Calculated properties

## (001) rocksalt indium mononitride surface, 4.7-Å-thick slab
PET-OMAD-S (machine-learned potential) results
surface energy: 0.82 J/m²

## TaMoS4 in Pmmn
PBE+D3(BJ) results
volume: 18.0 Å³ per atom

## Ti2Nb2CN3 in I4/mmm
DFT-LDA results
density: 7.019 g/cm³
mean distance to the nearest neighbour: 2.130 Å
lattice constant a: 4.304 Å
lattice constant c: 8.569 Å
mean distance from N to its 6 nearest neighbours: 2.153 Å
mean distance from C to its 6 nearest neighbours: 2.137 Å

## Pt2Ni3 in C2/m, (100) surface, 11.2 Å film
DFT (PBE) results
net magnetic moment: 0.60 μB per atom